Simulation summary

formula  case  theory  remark  ⁷¹Ga NMR quadrupolar coupling parameter C_Q [MHz]
amorphous InGaZnO4 with a low mass density of 5.53 g cm⁻³  Ga atom (bonded to 4 O; 3.88 Å from the defect) at an O vacancy holding two H (charge 0; as two H on metals; the missing O was bonded to 1 In, 1 Ga and 1 Zn; nearest metals Zn at 2.6 Å, In at 2.6 Å, Ga at 2.7 Å, Zn at 2.9 Å and Zn at 3.2 Å)  HSE06 on r2SCAN geometries  such values missed their lab check; a learned potential made the glass; the sign means little, as η is near 1  -17.7